Calculated properties

When S_Si–Zn_Si in Si (charge +1, spin 1/2, about Cs symmetry) is calculated with r2SCAN on HSE06 geometries (remark: probably depends on the cell's size), the net unpaired spin on all sulfur atoms combined is 0.01 electrons, the net unpaired spin on all silicon atoms combined is 0.90 electrons and the net unpaired spin on all zinc atoms combined is 0.09 electrons.